Simulation summary

With TASK, we obtain for La6MoO12 (space group R-3) a calculated direct–fundamental bandgap difference (TASK) of 0.02 eV.
Calculations on monoclinic LaVO4 (space group P21/c, #14) with TASK yield a calculated direct–fundamental bandgap difference (TASK) of 0.07 eV.
With TASK, we obtain for monoclinic SbB3O6 (space group C2, #5) a calculated direct–fundamental bandgap difference (TASK) of 0.37 eV.
With TASK, we obtain for cubic AlF3 a calculated direct–fundamental bandgap difference (TASK) of 0.84 eV.
With TASK, we obtain for tetragonal SrSnO3 a calculated direct–fundamental bandgap difference (TASK) of 0.01 eV.